Simulation summary

Calculations on the reaction Ga(CH3)3(g) → Ga(CH3)2* + CH3* (dissociative adsorption; Ga(CH3)2 goes to the P atom and CH3 to the In atom) at two bonded surface atoms (bare In and bare P) on clean (110)-oriented InP surface (simulation cell of area 1.47 nm²) with RPBE//r²SCAN+rVV10 (remark: r2SCAN+rVV10 missed its lab check on barriers) yield an Ea (from the adsorbed state) of 0.27 eV, an E(TS) − E(separated reactants) of 0.28 eV and a reverse activation energy of 0.54 eV.
With r²SCAN on HSE06 geometries, we obtain for the Au-B pair (Au_Si–B_Si) in elemental silicon-I (charge 0, spin 1, about C1 symmetry, nucleus: Si with 4 Si at 2.35 to 2.39 Å, 3.6 Å from the atom with the most spin, mean of 2 alike) (remark: the ground state is unsure; the isotropic part lacks core polarization) an A_iso(²⁹Si) of -23.2 MHz and an anisotropic ²⁹Si hyperfine constant b (A∥ = a + 2b) of -3.33 MHz.
With DFT-LDA, we obtain for (Mg, Hf)-codoped w-AlN with Mg on 8.33% and Hf on 8.33% of cation sites ((0001) film, εxx = εyy = 0%, single SQS cell (Al40Mg4Hf4N48)) (remark: the same calculation in r2SCAN+rVV10 missed its lab check) an in-plane optical dielectric constant (perpendicular to c) of 4.80 and a high-frequency dielectric constant parallel to the c axis of 5.10.
Calculations on tetrakis(ethylmethylamido)hafnium adsorbed on a full inhibitor layer of trimethoxy(propyl)silane (bound by Si(nPr)(OMe)3 → SiC6H15O3* + ½ H2; 1.9 per nm²), less one molecule per cell, on bare Ru(0001) (1.57 nm² cell) with rev-vdW-DF2//r²SCAN+rVV10 (remark: not checked against measurements; the inhibitors move aside, over an unknown barrier) yield a molecular adsorption energy (negative if bound) of -1.56 eV.
With r2SCAN meta-GGA, we obtain for F on O's site in amorphous In-Ga-Zn oxide (In:Ga:Zn = 3:1:1) (charge -1, as a fluoride ion, with two electrons trapped near it, with F bonded to Zn at 2.01 Å, In at 2.32 Å) (remark: a learned potential made the glass; in a larger cell the conduction band may take its electrons) a maximum harmonic wavenumber ν̃_max of the defect atoms, host held fixed of 395 cm⁻¹ and a net atomic charge of that F from Bader analysis of -0.81 e.
Calculations on the gas-phase bond fission of IrCl2Br yielding IrClBr + Cl with B2GP-PLYP-D3(BJ)//ωB97X-D3(BJ) (remark: not checked against measurements) yield a bond dissociation energy D_0 of 2.59 eV.
Calculations on a H dopant on an As site in zinc-blende aluminium arsenide (F-43m, cubic) (q = +2, H relaxed off-site, no electron–phonon scattering, defect density 1e20 cm⁻³) with r²SCAN + T-matrix and Boltzmann transport (remark: this method missed its lab check on dopants that give free carriers; the defect's scattering is probably a little low) yield a phonon thermal conductivity at 200 K of 34.1 W m⁻¹ K⁻¹, a phonon thermal conductivity at 400 K of 21.6 W m⁻¹ K⁻¹ and a phonon thermal conductivity at 600 K of 16.5 W m⁻¹ K⁻¹.
With LAK on r²SCAN geometries, we obtain for an O atom (bonded to 2 Ga and 1 Zn; 2.92 Å from the defect) at an O vacancy holding one H (charge +1; as H on metal; the missing O was bonded to 2 In and 1 Ga; nearest metals Ga at 1.8 Å, In at 2.3 Å, In at 2.4 Å, Ga at 3.3 Å and Zn at 3.4 Å) in low-density amorphous InGaZnO4 (4.75 g/cm³) (remark: such values missed their lab check; a learned potential made the glass) a C_Q (e²qQ/h) of ¹⁷O of 5.23 MHz.